- bare m-HfO2(-111) surface, ligand transfer O* + CF4 → O-CF3* + F*, which hands F to a top Hf atom (originally bonded to 6 O), surface area of 1.31 nm² per cell: rev-vdW-DF2//r²SCAN+rVV10 (remark: not checked against measurements) activation energy E_a, referenced to the adsorbed state 1.84 eV, relative energy of the transition state, with the separated reactants as zero 1.58 eV, reverse barrier 3.47 eV, maximum energy climb along the reaction path, from any state to a later one 1.84 eV
- Si(111), with one H on each top Si atom, etch step (*Si)SiF3 → *SiF + SiF2(g) (SiF2 leaving; once the site has reacted with 2 HF), 1.15 nm² cell: r²SCAN+rVV10 (remark: this method missed its lab check on barriers) E_act 2.44 eV, reverse barrier height referenced to the adsorbed products 0.66 eV